Computed values

Task: estimate the r2SCAN ΔSCF on r2SCAN+rVV10 geometries result for a surface Al atom (bonded to 6 Ni and 3 Al, and to Cl and P of the adsorbate; level with the adsorbate-free surface's top heavy atom) beside reacted PCl3 (split into P (on Al and Ni) and 3 × Cl (on Al and Ni)) on clean NiAl(110) slab (adsorbate coverage of 1.08 per nm²) (remark: its lab check passed, but had no case like this; its calibration, in a metal, may not carry over; other products may be lower).
Answer: Al 2p3/2 core-level binding energy (CLBE, Fermi-level reference, aligned to one measured peak) 73.16 eV

Q: What does scalar-relativistic r2SCAN give for a single gas-phase pair of neutral Re and Pb atoms (μ < 0 if Pb is δ−, lowest-energy electronic solution found)?
A: The electric dipole moment μ(r = 0.45 Å) is -0.84 D, the electric dipole moment μ(r = 0.5 Å) is 0.14 D, the electric dipole moment μ(r = 0.6 Å) is -1.66 D, the electric dipole moment μ(r = 0.7 Å) is -1.40 D, the electric dipole moment μ(r = 0.8 Å) is -1.10 D and the electric dipole moment μ(r = 0.9 Å) is -1.28 D.

Q: What does r2SCAN ΔSCF give for the arsenic-nitrogen pair (As_Si–N_Si) in silicon (charge 0, atom: N with 3 Si at 1.83 Å, part of the defect) (remark: such values missed their lab check; one k-point can split like atoms by about 0.3 eV)?
A: The N 1s core-level shift with respect to N_Si in the -1 charge state is 0.44 eV, the N 1s BE shift due to initial-state effects, relative to the N-on-Si defect at q = -1 is 0.32 eV and the final-state screening term in ΔEB(N 1s) relative to N_Si(q = -1) is 0.12 eV.

Q: What does HSE06 on r2SCAN+rVV10 geometries give for La(Hf) substitutional point defect at the 180° domain wall with (100) wall plane in FE orthorhombic Pca2_1 Hf₀.₅Zr₀.₅O₂ (with the tetragonal pattern reversed and the polar layers in register, cations ordered in planes that alternate along c, charge -1, defect at (0, 0, 0) of the non-polar parent's cell, one defect per 51 Å² of wall) (remark: not checked against measurements; uncorrected for its images' field, which can attract the wall)?
A: The absolute energy difference between the two domains is 0.004 eV.

Task: estimate the r2SCAN+rVV10 result for a vacuum-separated Hf₀.₅Zr₀.₅O₂ (001) slab containing 8 cation planes and constructed from the non-centrosymmetric orthorhombic structure (space group Pca2_1) (slab with 2 O replaced per side in a 26 Å² cell (2 F per replaced atom), c as the polar axis, Hf planes alternating with Zr planes, positive/negative faces defined as cut) (remark: not checked against measurements; the film left that phase as it relaxed, and what it became depends on the search).
Answer: mean M–(μ_2-F) bond distance on the face with negative bound charge 2.11 angstrom, avg. F Bader charge (bound to 2 cations, negative polar face) -0.74 e, mean M–(μ_3-O) bond distance on the face with negative bound charge 2.07 angstrom and avg. O Bader charge (bound to 3 cations, negative polar face) -1.29 e

Task: estimate the PBEsol on HSE06 geometries result for interstitial Al in wurtzite AlN [P63mc] (charge +2, spin 1/2, about C3v symmetry, nucleus: Al with 4 N at 1.83 to 2.21 Å and 1 Al at 2.41 Å, 2.41 Å from the atom with the most spin, mean of 3 alike) (remark: this charge is never the stable one).
Answer: e²qQ/h of ²⁷Al 17.6 MHz and Voronoi spin population of the atom 0.044 electrons

Q: What does r2SCAN meta-GGA give for Mo [Im-3m] (in shear on (112) along [-1-11], other stresses relaxed) (remark: not checked against measurements)?
A: The engineering shear strain γm corresponding to the stress maximum is 17.5 %.

Task: estimate the r2SCAN+rVV10 result for Ge-doped monoclinic HfO₂ (P21/c) with 18.8% of cation sites substituted (unstressed, disorder represented by a single Hf₂₆Ge₆O₆₄ quasirandom cell) (remark: not checked against measurements; the monoclinic phase is strongly distorted).
Answer: Hill bulk modulus, BH 198 GPa and polycrystalline shear modulus in the Hill approximation 85 GPa

Task: estimate the HSE06 hybrid DFT result for a phosphorus-for-silicon substitution in B20 ruthenium monosilicide (remark: a further charge may be stable; this method missed its lab check).
Answer: most positive thermodynamically stable charge state 1 e and lowest stable charge state 0.00 e

Task: estimate the optB88-vdW//rev-vdW-DF2 result for CCHCHC(O)CHC adsorbed on the Rh(111) surface (remark: the same calculation in rev-vdW-DF2 missed its lab check).
Answer: formation energy relative to CH₄(g), H₂O(g) and H₂(g) 6.86 eV

Task: estimate the HSE06 hybrid DFT result for the O-adatom defect on free-standing monolayer GeS in the puckered phase (remark: the defect holds the carrier little better than the perfect sheet does; the carrier is lower when delocalised; the same atoms are lower as another defect; one charge is never the lowest in HSE06 (negative U); such values missed their lab check).
Answer: (0/+) donor level above the valence band -0.45 eV, (0/+) donor level below the conduction band 2.91 eV and CTL (+1/0) w.r.t. vacuum -6.04 eV

Task: estimate the transition-state theory on r2SCAN+rVV10 result for the reaction Mo(MeCp)(CO)2(NO) → O* + C8H7MoNO2* (Mo(MeCp)(CO)2(NO) = dicarbonyl(methylcyclopentadienyl)(nitrosyl)molybdenum) at a full inhibitor layer of bis(dimethylamino)dimethylsilane (bound by SiMe2(NMe2)2 → SiC4H12N* + C2H6N*; 1.1 per nm²) on TiN (100), bare (A = 1.78 nm², P = 10 Pa) (remark: not checked against measurements; from a constrained structure, not a true saddle; its electronic state is in doubt; the rate leaves out the wait in a deeper state, so may be far too fast; the top may be a constrained point on the way into the layer; with estimated vibrations).
Answer: lg(r_net / s⁻¹) per site, competing pathways excluded, T = 150 °C 0.7, lg(r_net / s⁻¹) per site, competing pathways excluded, T = 250 °C 1.1 and lg(r_net / s⁻¹) per site, competing pathways excluded, T = 350 °C 0.5

Task: estimate the PBE0-D3(BJ)//ωB97X-D3(BJ) result for the gas-phase dissociative electron attachment e⁻ + HfCpMe2 → HfMe2 + Cp⁻ (remark: not checked against measurements; the spin-orbit correction may lower a closed shell slightly too much).
Answer: minimum energy thermochemically required for the reaction at 0 K 2.70 eV

Task: estimate the scalar-relativistic r2SCAN result for an isolated pair of neutral Sr and Ta atoms (lowest electronic state found, spin-unrestricted) (remark: spin-contaminated, so the true ground state's may differ).
Answer: twice the total spin projection (2S_z) at 2.4 Å 5 and twice the total spin projection (2S_z) at 2.6 Å 5

Q: What does rev-vdW-DF2 give for the dissociation of adsorbed CH₃CH₂CH₂ into adsorbed CH₃CH₂CH and H on Ir(211)?
A: The TS C···H distance (bond cleavage) is 1.55 angstrom, the absolute value of the transition-state imaginary frequency, frozen slab is 729 cm^-1, the net adsorbate charge at the transition state from Bader analysis is -0.12 e and the ZPE correction to Ea,fwd is -0.09 eV.

Task: estimate the r2SCAN on HSE06 geometries result for Al on Zn's site next to a vacancy of Zn in InGaZnO4 [P2/m] (Ga and Zn ordered in rows, charge 0, spin 1/2, about C1 symmetry, nucleus: O with 3 In at 2.10 Å, 3.1 Å from the atom with the most spin) (remark: this charge is never the stable one; in a test radical the isotropic part was over 25% off the all-electron value).
Answer: isotropic ¹⁷O HFCC -14.1 MHz and electron–nuclear dipolar coupling constant T for ¹⁷O (A∥ = A_iso + 2T) -11.3 MHz